First-principles data

| crystal | symmetry | case | method | bulk modulus [GPa] |
|---|---|---|---|---|
| WNbSi4C6 | P3m1, No. 156 | - | SevenNet-0 (machine-learned potential) | 208 |
| In8N7Sb | P-4m2 | - | PET-OMAD-S (machine-learned potential) | 109 |
| Mo2RhAl | P4/mmm | on the lattice of Mo2RhCo | r²SCAN | 323 |
| Ba4Pd | Pm-3m, No. 221 | on the lattice of Ba4Ni | LDA | 31 |
| CoAg5 | P4/mmm, No. 123 | - | MACE-MPA-0 (machine-learned potential) | 92 |
| SnBr2 | P-3m1, No. 164 | - | r²SCAN+rVV10 | 16 |
| Sn3Te4 | P2_1/c, No. 14 | - | rVV10 | 31 |
| GaSbO4 | C2/m | - | PET-OMat-S (machine-learned potential) | 147 |